Calculated properties

[r2SCAN+rVV10] Sn2TlCsSe6 (No. 1): magnetic moment per atom = 0.0 μB/atom
[DFT-r2SCAN] Rb2SiH6 (No. 225): ρ = 2.55 g/cc, energy above the lowest-energy combination of other phases = -53 meV per atom, atomization energy per atom = 2.50 eV per atom